Simulation summary

| Crystal | Symmetry | System | Method | Remark | Result |
|---|---|---|---|---|---|
| monoclinic ZrO2 | P21/c | Si on Zr's site next to Sr on Zr's site, charge -1, spin 1/2, about C1 symmetry, nucleus: Zr with 7 O at 2.03 to 2.24 Å, 2.21 Å from the atom with the most spin | r2SCAN on HSE06 geometries | this charge is never the stable one | C_Q(⁹¹Zr) 29.6 MHz; site spin magnetisation (Voronoi-cell integration) -0.008 electrons |
| HfZrO₄ | Pc, #7 | F–Y defect pair (F(O)–Y(Zr)), polar orthorhombic phase, Hf and Zr in alternate (001) planes, charge -1, spin 1/2, on the O site with 1 Hf and 2 Zr at a mean 2.11 Å, about C1 symmetry, nucleus: Zr with 7 O at 2.07 to 2.22 Å, 3.33 Å from the atom with the most spin | PBEsol on HSE06 geometries | not checked against measurements; this charge is never the stable one; the sign means little, as η is near 1 | C_Q(⁹¹Zr) 13.8 MHz |
| zircon-type ZrSiO₄ | - | F–F defect pair (F(O)–F(O)), charge +1, spin 1/2, about C2 symmetry, nucleus: Zr with 6 O at 2.14 to 2.33 Å and 2 F at 2.32 Å, with the most spin | HSE06 | not checked against measurements; this charge is never the stable one | C_Q(⁹¹Zr) -30.4 MHz; EFG asymmetry parameter η 0.07 |